DFT results

## fluorine-terminated rutile SnO$_2$(110) at 9.3 F nm⁻², reaction Sn* + 4 F* + 4 SiBr4(g) → Sn vacancy + SnBr4(g) + 4 SiFBr3(g) at a top Sn atom (originally bonded to 5 O and 1 F), surface unit cell of 1.29 nm²
rev-vdW-DF2//r²SCAN+rVV10 results
remark: r2SCAN+rVV10 missed its lab check on which materials etch; sensitive to the slab's thickness
overall reaction energy per atom removed: 0.59 eV